Computed values

tetragonal In2SrF4 in I4/mmm, No. 139; r²SCAN+rVV10; VRH shear modulus G: 21.63 GPa; Hill Young's modulus EH: 53.88 GPa; stiffness matrix element C11: 66.97 GPa; stiffness matrix element C12: 36.09 GPa; stiffness matrix element C13: 19.87 GPa
cubic MgTiIr2 in Fm-3m, No. 225; PBEsol; VRH shear modulus G: 117.0 GPa; Hill Young's modulus EH: 297.3 GPa; stiffness matrix element C11: 352.6 GPa; stiffness matrix element C12: 148.4 GPa; stiffness matrix element C44: 128.1 GPa; νH: 0.271
InAl2NAs2 in I-4m2; PBEsol; VRH shear modulus G: 35.04 GPa; Hill Young's modulus EH: 92.44 GPa; stiffness matrix element C11: 148.5 GPa; stiffness matrix element C12: 71.25 GPa; stiffness matrix element C13: 66.29 GPa; stiffness matrix element C33: 91.14 GPa
tetragonal SrCo2Ga2 in I4/mmm, No. 139; SevenNet-0 (machine-learned potential); VRH shear modulus G: 23.79 GPa; Hill Young's modulus EH: 64.58 GPa; stiffness matrix element C11: 109.0 GPa; stiffness matrix element C12: 48.31 GPa; stiffness matrix element C13: 64.44 GPa; stiffness matrix element C33: 108.1 GPa
monoclinic ordered GaAs0.5P0.5 in Cm, No. 8; r2SCAN; VRH shear modulus G: 51.39 GPa; Hill Young's modulus EH: 126.9 GPa; highest Γ-point phonon frequency of the simulation cell: 356.7 cm⁻¹; ΔE_mix vs. P63mc GaAs and P63mc GaP: 8.375 meV/atom; νH: 0.235; empirical Vickers hardness estimate: 7.759 GPa
Ta2HfMoP4 in Pmm2; MACE-MPA-0 (machine-learned potential); VRH shear modulus G: 111.5 GPa; Hill Young's modulus EH: 277.2 GPa; νH: 0.243; longitudinal wave speed cL in a polycrystal: 5.660 km s⁻¹; transverse elastic wave velocity in the polycrystal: 3.296 km s⁻¹; θD from elastic constants: 437.7 K
Ca2Ag3 in P-3m1; PET-MAD-S 1.6 (machine-learned potential); VRH shear modulus G: 6.84 GPa; Hill Young's modulus EH: 18.70 GPa; stiffness matrix element C11: 58.96 GPa; stiffness matrix element C12: 48.13 GPa; stiffness matrix element C13: 26.15 GPa; stiffness matrix element C33: 15.99 GPa
orthorhombic Na2AlInH8 in Amm2, No. 38; PET-OMat-S (machine-learned potential); VRH shear modulus G: 5.88 GPa; Hill Young's modulus EH: 15.08 GPa; highest Γ-point phonon frequency of the simulation cell: 1783 cm⁻¹; ΔE_mix vs. Cmcm NaInH4 and Cmcm NaAlH4: 2.672 meV/atom; νH: 0.282; longitudinal wave speed cL in a polycrystal: 3.223 km s⁻¹
AgAuCuVTe4 in P222; HISS; VRH shear modulus G: 12.46 GPa; Hill Young's modulus EH: 31.86 GPa; highest Γ-point phonon frequency of the simulation cell: 289.4 cm⁻¹; ΔE_mix vs. P-42m Ag2CuVTe4 and P-42m Au2CuVTe4: -0.199 meV/atom; νH: 0.278; longitudinal wave speed cL in a polycrystal: 2.534 km s⁻¹
tetragonal Ga5NP4 in I-4, No. 82; PET-OMAD-S (machine-learned potential); VRH shear modulus G: 53.02 GPa; Hill Young's modulus EH: 133.6 GPa; stiffness matrix element C11: 151.2 GPa; stiffness matrix element C12: 55.78 GPa; stiffness matrix element C13: 69.29 GPa; stiffness matrix element C33: 142.0 GPa
Ru2PtNi in Pmm2; MACE-MPA-0 (machine-learned potential); VRH shear modulus G: 128.3 GPa; Hill Young's modulus EH: 330.2 GPa; νH: 0.286; longitudinal wave speed cL in a polycrystal: 5.572 km s⁻¹; transverse elastic wave velocity in the polycrystal: 3.049 km s⁻¹; θD from elastic constants: 422.9 K
tetragonal V4WRu in P4/mmm, No. 123; MACE-MPA-0 (machine-learned potential); VRH shear modulus G: 97.43 GPa; Hill Young's modulus EH: 260.5 GPa; stiffness matrix element C11: 417.9 GPa; stiffness matrix element C12: 181.8 GPa; stiffness matrix element C13: 191.0 GPa; stiffness matrix element C33: 434.0 GPa
tetragonal Zn5In2S8 in I-4m2, No. 119; PET-OMAD-S (machine-learned potential); VRH shear modulus G: 26.90 GPa; Hill Young's modulus EH: 69.60 GPa; stiffness matrix element C11: 100.0 GPa; stiffness matrix element C12: 23.06 GPa; stiffness matrix element C13: 45.35 GPa; stiffness matrix element C33: 78.48 GPa
cubic Ba2AlTaO6 in Fm-3m, No. 225; LDA; VRH shear modulus G: 118.0 GPa; Hill Young's modulus EH: 293.2 GPa; stiffness matrix element C11: 305.0 GPa; stiffness matrix element C12: 132.1 GPa; stiffness matrix element C44: 145.3 GPa
orthorhombic La2AuAg3 in Pmm2, No. 25; PET-OMat-S (machine-learned potential); VRH shear modulus G: 13.53 GPa; Hill Young's modulus EH: 37.56 GPa; νH: 0.388; longitudinal wave speed cL in a polycrystal: 2.886 km s⁻¹; transverse elastic wave velocity in the polycrystal: 1.236 km s⁻¹; θD from elastic constants: 142.3 K
tetragonal ordered Ta0.5Nb0.5Pd in P4/mmm, No. 123; MACE-MPA-0 (machine-learned potential); VRH shear modulus G: 67.99 GPa; Hill Young's modulus EH: 183.5 GPa; stiffness matrix element C11: 249.6 GPa; stiffness matrix element C12: 199.8 GPa; stiffness matrix element C13: 149.8 GPa; stiffness matrix element C33: 328.9 GPa